Computed values

formula  space group  case  theory  result
trigonal Fe₂Rh₃Si  P-3m1  double counting: fixed, bands: r2scan, kelvin: 600  r2SCAN+DMFT at 600 K with a fixed double counting  magnetic-ion character at the poorer band edge in DMFT, set to 0 if gapless or if a wide band determines the gap 0.00 %; DMFT average long-lived local moment per Fe atom 2.79 Bohr magnetons
LiVCoGe  F-43m  double counting: fixed, bands: pbesol, kelvin: 600  PBEsol+DMFT at 600 K with a fixed double counting  magnetic-ion character at the poorer band edge in DMFT, set to 0 if gapless or if a wide band determines the gap 0.00 %
tetragonal Fe₂Rh  I4/mmm  double counting: fixed, bands: r2scan, kelvin: 600  r2SCAN+DMFT at 600 K with a fixed double counting  magnetic-ion character at the poorer band edge in DMFT, set to 0 if gapless or if a wide band determines the gap 0.00 %; DMFT average long-lived local moment per Fe atom 2.41 Bohr magnetons
cubic Co₃Sn₇  Im-3m  -  PBEsol+DMFT at 600 K with a fixed double counting  magnetic-ion character at the poorer band edge in DMFT, set to 0 if gapless or if a wide band determines the gap 0.00 %
tetragonal Mg₂FeCoGe₂  P-4m2  double counting: fixed, bands: r2scan, kelvin: 600  r2SCAN+DMFT at 600 K with a fixed double counting  magnetic-ion character at the poorer band edge in DMFT, set to 0 if gapless or if a wide band determines the gap 0.00 %
monoclinic Ti₃Ni₄P₄  Pm  -  r2SCAN+DMFT at 600 K with a fixed double counting  magnetic-ion character at the poorer band edge in DMFT, set to 0 if gapless or if a wide band determines the gap 0.00 %
cubic TiFeCoGe  F-43m  double counting: fixed, bands: r2scan, kelvin: 600  r2SCAN+DMFT at 600 K with a fixed double counting  magnetic-ion character at the poorer band edge in DMFT, set to 0 if gapless or if a wide band determines the gap 0.00 %
trigonal CaMn₂F₆  P-3m1  double counting: following, bands: r2scan, kelvin: 600  r2SCAN+DMFT at 600 K  magnetic-ion character at the poorer band edge in DMFT, set to 0 if gapless or if a wide band determines the gap 0.00 %
trigonal MnRu₂Al₃  P-3m1  double counting: fixed, bands: r2scan, kelvin: 600  r2SCAN+DMFT at 600 K with a fixed double counting  magnetic-ion character at the poorer band edge in DMFT, set to 0 if gapless or if a wide band determines the gap 0.00 %
cubic FeN  F-43m  double counting: fixed, bands: pbesol, kelvin: 600  PBEsol+DMFT at 600 K with a fixed double counting  magnetic-ion character at the poorer band edge in DMFT, set to 0 if gapless or if a wide band determines the gap 0.00 %
tetragonal FeNiB  P4/nbm  double counting: fixed, bands: r2scan, kelvin: 600  r2SCAN+DMFT at 600 K with a fixed double counting  magnetic-ion character at the poorer band edge in DMFT, set to 0 if gapless or if a wide band determines the gap 0.00 %
monoclinic MoMn₄C₂  P2₁  -  r2SCAN+DMFT at 600 K with a fixed double counting  magnetic-ion character at the poorer band edge in DMFT, set to 0 if gapless or if a wide band determines the gap 0.00 %
cubic Ti₃MoMn₄  Im-3m  double counting: fixed, bands: pbesol, kelvin: 600  PBEsol+DMFT at 600 K with a fixed double counting  magnetic-ion character at the poorer band edge in DMFT, set to 0 if gapless or if a wide band determines the gap 0.00 %
monoclinic Th₄ScCoPd₁₄  C2/m  double counting: fixed, bands: pbesol, kelvin: 600  PBEsol+DMFT at 600 K with a fixed double counting  magnetic-ion character at the poorer band edge in DMFT, set to 0 if gapless or if a wide band determines the gap 0.00 %
MnAlB3O7  Cmme  double counting: following, bands: pbesol, kelvin: 600  PBEsol+DMFT at 600 K with no U on the anions  magnetic-ion character at the poorer band edge in DMFT, set to 0 if gapless or if a wide band determines the gap 0.00 %
cubic Ti₂FePd  Fm-3m  double counting: fixed, bands: r2scan, kelvin: 600  r2SCAN+DMFT at 600 K with a fixed double counting  magnetic-ion character at the poorer band edge in DMFT, set to 0 if gapless or if a wide band determines the gap 0.00 %
Ti4O5  I4/m  double counting: following, kelvin: 600  r2SCAN+DMFT at 600 K  magnetic-ion character at the poorer band edge in DMFT, set to 0 if gapless or if a wide band determines the gap 0.00 %
orthorhombic CuSiO₃  Pmma  double counting: following, bands: r2scan, kelvin: 600  r2SCAN+DMFT at 600 K  magnetic-ion character at the poorer band edge in DMFT, set to 0 if gapless or if a wide band determines the gap 51 %
rhombohedral NiMoN₂  R3m  double counting: fixed, bands: r2scan, kelvin: 600  r2SCAN+DMFT at 600 K with a fixed double counting  magnetic-ion character at the poorer band edge in DMFT, set to 0 if gapless or if a wide band determines the gap 0.00 %
L10 FePt  -  double counting: fixed, kelvin: 600  r2SCAN+DMFT at 600 K with a fixed double counting  magnetic-ion character at the poorer band edge in DMFT, set to 0 if gapless or if a wide band determines the gap 0.00 %
monoclinic Mn₂Ni₃Ga  C2/m  double counting: fixed, bands: r2scan, kelvin: 600  r2SCAN+DMFT at 600 K with a fixed double counting  magnetic-ion character at the poorer band edge in DMFT, set to 0 if gapless or if a wide band determines the gap 0.00 %; DMFT average long-lived local moment per Mn atom 3.50 Bohr magnetons
cubic AcRuO₃  Pm-3m  double counting: following, kelvin: 600  r2SCAN+DMFT at 600 K  magnetic-ion character at the poorer band edge in DMFT, set to 0 if gapless or if a wide band determines the gap 0.00 %
monoclinic LuScCr₄Si₄  P2₁/m  -  PBEsol+DMFT at 600 K with a fixed double counting  magnetic-ion character at the poorer band edge in DMFT, set to 0 if gapless or if a wide band determines the gap 0.00 %
cubic Ti₃SnN  Pm-3m  double counting: fixed, bands: r2scan, kelvin: 600  r2SCAN+DMFT at 600 K with a fixed double counting  magnetic-ion character at the poorer band edge in DMFT, set to 0 if gapless or if a wide band determines the gap 0.00 %
monoclinic NbFe₆Al₅  P2/m  double counting: fixed, bands: pbesol, kelvin: 600  PBEsol+DMFT at 600 K with a fixed double counting  magnetic-ion character at the poorer band edge in DMFT, set to 0 if gapless or if a wide band determines the gap 0.00 %
NiGa2Nb8Te8  I222  double counting: fixed, bands: pbesol, kelvin: 600  PBEsol+DMFT at 600 K with a fixed double counting  magnetic-ion character at the poorer band edge in DMFT, set to 0 if gapless or if a wide band determines the gap 0.00 %
orthorhombic La₃Ni₄  Cmcm  -  r2SCAN+DMFT at 600 K with a fixed double counting  magnetic-ion character at the poorer band edge in DMFT, set to 0 if gapless or if a wide band determines the gap 0.00 %
orthorhombic TiW₄Mn₅  Cmmm  double counting: fixed, bands: r2scan, kelvin: 600  r2SCAN+DMFT at 600 K with a fixed double counting  magnetic-ion character at the poorer band edge in DMFT, set to 0 if gapless or if a wide band determines the gap 0.00 %
tetragonal GeV₂O₆  P4₂/mnm  u: 5.0, double counting: following, bands: r2scan, kelvin: 600  r2SCAN+DMFT at 600 K with U = 5 eV  magnetic-ion character at the poorer band edge in DMFT, set to 0 if gapless or if a wide band determines the gap 88 %
Sc3MnC4  Immm  double counting: fixed, bands: pbesol, kelvin: 600  PBEsol+DMFT at 600 K with a fixed double counting  magnetic-ion character at the poorer band edge in DMFT, set to 0 if gapless or if a wide band determines the gap 0.00 %
hexagonal LiNiN  P-6m2  double counting: following, bands: r2scan, kelvin: 600  r2SCAN+DMFT at 600 K  magnetic-ion character at the poorer band edge in DMFT, set to 0 if gapless or if a wide band determines the gap 0.00 %
Ni4Pd4Te  I4/mmm  double counting: fixed, bands: r2scan, kelvin: 600  r2SCAN+DMFT at 600 K with a fixed double counting  magnetic-ion character at the poorer band edge in DMFT, set to 0 if gapless or if a wide band determines the gap 0.00 %